DFT results

PBE predicts that Cs3Cr2I9 [R3m] has a maximum local magnetic moment of 2.95 μB, a magnetic polarization J of 0.00 T and a magnetic energy difference ΔE = E$_{other}$ − E$_{FM}$ (lowest-energy other order) of -2 meV per magnetic atom. r²SCAN+rVV10 gives monoclinic Tl$_{4}$SiS$_{4}$ [Cc] a net magnetic moment μ of 0.0 μ_B/atom. r²SCAN+rVV10 gives cubic Hg$_{2}$As$_{2}$O$_{3}$ [I2$_{1}$3] a mean atomic volume of 21 Å³/atom. r²SCAN+rVV10 predicts that CsAuCl3 [P21] (no spin) has a calculated energy band gap of 1.4 eV. r²SCAN+rVV10 gives monoclinic rubidium calcium lead bromide (Rb$_{2}$CaPbBr$_{6}$) [C2/m] a mean atomic volume of 34 Å³/atom. PBE predicts that monoclinic cesium tetrachlorocadmate [P2$_{1}$/m] has a net magnetic moment μ of 0.0 μ_B/atom. r²SCAN+rVV10 gives VSCl [P-3m1] an energy cost of exfoliation per unit area (ΔE$_{exf}$) of 17.2 meV/Å^2. HSE06 gives tetragonal lithium titanium nitride (Li$_{2}$TiN$_{2}$) [P$\bar{4}$m2] a calculated E$_{g}$ (direct) of 3.75 eV, a density ρ of 3.05 g/cc and an energy relative to competing phases of 165 meV atom⁻¹.